RPBE run on Σ11 (113)[1-10] symmetric tilt grain boundary in fcc Cu, elongated normal to the grain boundary at 0 K with transverse dimensions constrained, 22-site bicrystal of least width 2.5 Å, boundaries separated by 12 Å, 450 eV plane-wave cutoff, strain based on the clean bicrystal's length, positive values tensile (remark: not fully relaxed) finished: normal stress under 24% tensile strain = 11.7 GPa, normal stress under 27% tensile strain = 11.0 GPa